Calculated properties

When intermetallic Cu₂NiIn in P4/mmm is calculated with HSE06, the lowest optical phonon frequency at Γ (imaginary shown as negative) is 117.3 cm^-1.
When rubidium gold chloride (Rb₂AuCl) in Fm-3m is calculated with rSCAN, the heat of formation is -1.2 eV/atom.
We ran optB88-vdW on magnesium tin sulfide (Mg₄SnS₅) in Immm and found that its heat of formation is -1.5 eV/atom.
When Ti3C2Ga in P63/mmc is calculated with r2SCAN, the N(E) within ~0.4 eV of E_F is 0.277 states/eV per atom.